First-principles data

* orthorhombic AtBr2F (space group Cmc2_1): HSE06+D3 (remark: doubtful: it relaxed to a cell whose proportions differ from the given one's by over 8%) calculated electronic band gap 2.33 eV
* tetragonal AlIn2P3 (space group I4/mmm): r2SCAN+D4 DOS within ~0.2 eV of EF 0.411 states/eV per atom
* rhombohedral AlC3CrNb2 (space group R3m), at the lattice parameters of TiNb2AlC3: OFR2 DOS within ~0.2 eV of EF 0.348 states/eV per atom, degree of spin polarisation around EF -8.00 %, highest spin moment of any atom 1.493 Bohr magnetons
* AgCoI4 (space group C2): PBEsol D_calc 5.446 g/cm³, mean distance to the closest neighbouring atom 2.522 angstrom, length of lattice vector a 8.439 angstrom, cell parameter along the b axis 11.44 angstrom, unit cell dimension c 5.988 angstrom, lattice angle β of the conventional cell 134.7 deg
* monoclinic SSeZn2 (space group Cm), Cm configuration, 61% heteroatomic pairs: r²SCAN D_calc 4.760 g/cm³, mean distance to the closest neighbouring atom 2.364 angstrom, length of lattice vector a 20.29 angstrom, cell parameter along the b axis 3.909 angstrom, unit cell dimension c 6.767 angstrom, lattice angle β of the conventional cell 109.4 deg
* tetragonal Ge2MgPdPt (space group I-4m2): PBEsol (remark: without LO-TO splitting) top zone-centre optical mode 293 1/cm
* monoclinic Au2CoNi3Sn8 (space group Pm): r2SCAN+rVV10 (remark: doubtful: it includes the strain energy of another functional's geometry) formation energy -0.18 eV per atom
* triclinic AsAu4K2P (space group P1): HSE06 calculated electronic band gap 0.95 eV
* trigonal Al2Ga4PSb5 (space group P3m1): HSE06 calculated lowest direct band-gap energy E_dir 0.466 eV
* trigonal Hg3MgSeTe3 (space group P3m1): r²SCAN lowest zone-center optical phonon frequency (negative if imaginary) 18.78 1/cm
* orthorhombic NiPdV (space group Pmmn), at the lattice parameters of NbNiPd: r²SCAN DOS within ~0.4 eV of EF 0.987 states/eV per atom
* VZrPtS6 (space group P3m1): PBEsol+DMFT max. long-lived d moment (PM state) 1.041 Bohr magnetons, maximum instantaneous local moment of a d shell 1.967 Bohr magnetons, quasiparticle mass enhancement 1.873
* tetragonal Ba2O4V (space group I4/mmm): r²SCAN total magnetic moment per atom 0.14 μB per atom
* Ta3W2Nb3 (space group Imm2), at 8 GPa: PBEsol cell volume per atom 16.4 Å³/atom
* monoclinic Cd2Pb2Se5Sn (space group C2/m): MACE-MPA-0 (machine-learned potential) VRH shear modulus G 20.03 GPa, Hill-averaged Young's modulus 52.69 GPa, isotropic Poisson ratio (VRH) 0.315, longitudinal sound speed in the polycrystalline material 3.231 km s⁻¹, shear sound speed (polycrystalline) 1.678 km s⁻¹, θD^el 186.6 K
* trigonal FeNi2 (space group P-3m1): BEEF-vdW DOS within ~0.2 eV of EF 0.924 states/eV per atom, average vF 3.425 10⁵ m/s, degree of spin polarisation around EF -66.11 %, highest spin moment of any atom 2.636 Bohr magnetons